At the rev-vdW-DF2 level, the band of the rock of SiH2 bonded to two Si (the lower in wavenumber of 2 such; one mode per cell) at the reacting site before the step H* + H* → H2(g) (with both atoms from the first of two neighbouring top atoms that aren't dimerised (SiH-H and SiH-H); each site atom also has an outer H) on H-covered Si(001)-2×1 (2.4 nm² cell) (remark: not checked against measurements; less sure, as it couples to atoms that were held) shows an out-of-plane IR intensity per cell of 0.0 km/mol.